Calculated properties

Formula	Symmetry	Case	Theory	Remark	Result
a-SiBCN (8 at.% H, Si₂₈B₂₄N₅₄C₈H₁₀ supercell)	-	reaction B-C + H2 → B-H + H-C of one molecule with one B-C bond, at one 1.42 Å bond picked for a low product, with the attacked B bonded to 1 N and 1 C, and the leaving C to 1 B and 2 Si at angles of 117° and 125° to the bond	PBE0-D3(BJ) on r2SCAN+rVV10 geometries	not checked against measurements; the glass is a bond-switching model; this glass's gap and easiest reactions may be those of defects	E(pre-reaction complex) − E(empty glass) − E(free molecule) -0.21 eV
zinc-blende GaP	F-43m	Fe interstitial (Feᵢ)	DD-RSH-CAM	-	nearest-neighbor Fe-P distance (charge state +2) 2.40 angstrom; nearest-neighbor Fe-P distance (charge state +1) 2.36 angstrom; nearest-neighbor Fe-Ga distance (charge state 0) 2.49 angstrom
α-cristobalite SiO₂(101) surface with 4.9 Si-H groups per nm²	-	reaction Si-H* + BuSH → Si-SBu* + H2 (BuSH = butanethiol), 1.63 nm² supercell	rev-vdW-DF2//r2SCAN+rVV10	r2SCAN+rVV10 missed its lab check on barriers	activation barrier from the adsorbed state 1.92 eV; apparent barrier (transition state vs. separated reactants) 1.54 eV
niobium- and nitrogen-doped tetragonal ZrO₂ (space group P42/nmc) with Nb on 6.25% of the cation sites and N on 3.12% of the anion sites	-	zero external stress, random alloy modelled by one Zr₃₀Nb₂O₆₂N₂ SQS	r2SCAN+rVV10	not checked against measurements	shortest pseudocubic lattice parameter 5.079 angstrom; intermediate pseudo-cubic cell parameter 5.081 angstrom; largest pseudocubic lattice parameter 5.209 angstrom
the reaction Ru(dmbd)(CO)3* + O* → Ru(CO)3* + CH3C(CH2)C(CH2)(CH3)O* on Ru(0001)	-	dmbd: 2,3-dimethylbutadiene	optB88-vdW//rev-vdW-DF2	the same calculation in rev-vdW-DF2 missed its lab check; a ligand is bound by another atom than usual; only an estimate, as no saddle converged	activation energy relative to the separately adsorbed reactants 2.43 eV
the gas-phase ligand exchange MoH2Cp2 + AlCl3 → MoHCp2Cl + AlHCl2	-	-	ωB97X-D3(BJ)	-	ΔS of reaction at 1 bar and 298 K 9.4 J/(mol K); ΣZPE(products) − ΣZPE(reactants) -1.1 kJ mol⁻¹
Ir(111) with 1.0 O per nm² on its terrace	-	etch step *IrO + *O → IrO2(g) (the Ir is an adatom, and takes O from the terrace), 1.02 nm² cell	r2SCAN+rVV10	not checked against measurements; a higher saddle may lie on the way; the open-shell product is less sure	overall barrier including desorption (largest rise from any state to a later one) 4.66 eV
gas-phase EI fragmentation HOBr + e⁻ → [OH]⁺ + Br + 2e⁻	-	-	B2GP-PLYP-D3(BJ)//ωB97X-D3(BJ)	not checked against measurements	Eth (thermochemical, 0 K) 14.90 eV